{"formula": "fcc Cu Σ5(210)[001] symmetric tilt grain boundary with substitutional Mo", "case": "boundary decorated with one Mo atom per 0.14 nm², elongated along its normal at 0 K with the cross-section held fixed, bicrystal cell of 30 sites, smallest width 3.6 Å, interboundary distance 12 Å", "xc": "RPBE", "remark": "not checked against measurements", "theoretical tensile strength change compared with the solute-free boundary [%]": 12.7}